DFT results

Sc₂RuNi (space group P4/mmm) | SevenNet-0 (machine-learned potential) | G_VRH: 21.66 GPa | aggregate Young's modulus Y (VRH): 61.34 GPa | elastic constant C11: 161.7 GPa | elastic constant C12: 90.51 GPa | elastic constant C13: 107.4 GPa | elastic constant C33: 169.6 GPa
CaPb₄Se₃S₂ (space group Cm) | PET-OMat-S (machine-learned potential) | G_VRH: 25.89 GPa | aggregate Young's modulus Y (VRH): 66.01 GPa | highest zone-center phonon frequency of the computed cell: 193.2 cm^-1 | mixing energy relative to CaPb₄S₅ and CaPb₄Se₅ in the I4/m structure: 7.031 meV atom⁻¹ | polycrystalline Poisson's ratio ν (Hill average): 0.275 | polycrystalline longitudinal elastic wave velocity v_l: 3.481 km/s
Au₂CuSbS₄ (space group I4̄2m) | PET-OMAD-S (machine-learned potential) | G_VRH: 4.54 GPa | aggregate Young's modulus Y (VRH): 13.35 GPa | elastic constant C11: 76.18 GPa | elastic constant C12: 71.77 GPa | elastic constant C13: 72.65 GPa | elastic constant C33: 90.27 GPa
Ag2ZnGeSeTe3 (space group Cm) | PET-MAD-S 1.6 (machine-learned potential) | G_VRH: 16.26 GPa | aggregate Young's modulus Y (VRH): 43.71 GPa | polycrystalline Poisson's ratio ν (Hill average): 0.344 | polycrystalline longitudinal elastic wave velocity v_l: 3.430 km/s | transverse elastic wave velocity in the polycrystal: 1.672 km/s | elastic Debye temperature θ_D: 181.8 K
InAl₃BP₅ (space group R3m) | PET-OMat-S (machine-learned potential) | G_VRH: 42.53 GPa | aggregate Young's modulus Y (VRH): 108.7 GPa | elastic constant C11: 132.8 GPa | elastic constant C12: 52.36 GPa | elastic constant C13: 46.58 GPa | elastic constant C33: 184.8 GPa
CaSn₂Bi (space group P4/mmm) | MACE-MPA-0 (machine-learned potential) | G_VRH: 13.91 GPa | aggregate Young's modulus Y (VRH): 37.35 GPa | elastic constant C11: 53.75 GPa | elastic constant C12: 31.15 GPa | elastic constant C13: 33.77 GPa | elastic constant C33: 50.42 GPa
CuGeNO (space group Pmc2₁) | PBEsol | G_VRH: 44.32 GPa | aggregate Young's modulus Y (VRH): 111.2 GPa | polycrystalline Poisson's ratio ν (Hill average): 0.254 | polycrystalline longitudinal elastic wave velocity v_l: 5.058 km/s | transverse elastic wave velocity in the polycrystal: 2.904 km/s | elastic Debye temperature θ_D: 407.1 K
SrCa₃SiGeO₈ (space group C2) | PBEsol | G_VRH: 40.04 GPa | aggregate Young's modulus Y (VRH): 105.6 GPa | highest zone-center phonon frequency of the computed cell: 879.6 cm^-1 | mixing energy relative to Sr₄SiGeO₈ and Ca₄SiGeO₈ in the F222 structure: 3.486 meV atom⁻¹ | polycrystalline Poisson's ratio ν (Hill average): 0.319 | polycrystalline longitudinal elastic wave velocity v_l: 6.347 km/s
ZrNbSn (space group I4/mmm) | MACE-MPA-0 (machine-learned potential) | G_VRH: 52.37 GPa | aggregate Young's modulus Y (VRH): 139.4 GPa | elastic constant C11: 162.9 GPa | elastic constant C12: 128.9 GPa | elastic constant C13: 106.1 GPa | elastic constant C33: 236.2 GPa
zincblende CdTe, under an applied pressure of 3 GPa | PBEsol | G_VRH: 12.68 GPa | aggregate Young's modulus Y (VRH): 35.35 GPa | elastic constant C11: 65.20 GPa | elastic constant C12: 50.66 GPa | elastic constant C44: 18.40 GPa [experimental value: CdTe (F-43m) at ambient pressure: shear modulus = 13.9 GPa (polycrystal); CdTe (cubic, F-43m) at ambient pressure: Young's modulus = 36.52 GPa, C12 = 36.8 GPa (single crystal); CdTe (zincblende, F-43m) at ambient pressure: C11 = 53.51 GPa (298 K), C44 = 20.44 GPa (300 K)]
CaZrO₃ (space group R3c) | PET-OMAD-S (machine-learned potential) | G_VRH: 71.67 GPa | aggregate Young's modulus Y (VRH): 184.8 GPa | elastic constant C11: 273.5 GPa | elastic constant C12: 122.0 GPa | elastic constant C13: 95.75 GPa | elastic constant C33: 181.0 GPa [experimental value: CaZrO3 (Pnma): Young's modulus = 180 GPa (ceramic)]
PCl₃ (space group P1̄) | PET-OMAD-S+D3(BJ) (machine-learned potential) | G_VRH: 4.35 GPa | aggregate Young's modulus Y (VRH): 11.01 GPa | polycrystalline Poisson's ratio ν (Hill average): 0.265